First-principles data

Q: What does TASK give for a Si vacancy near the interface of SiO2 on Si(001) (model 3) (4.8 Å into the Si from interface 2, at a site bonded to 4 Si) (remark: one site in one model; shallow levels aren't counted; a nearby site is lower; a lower state of another sort isn't counted; the defect moves or rebonds away from this site)?
A: The stable defect charge at EF − EV = 0, with EV that of Si is 0.00 e and the stable charge state at the Si CBM is -1 e.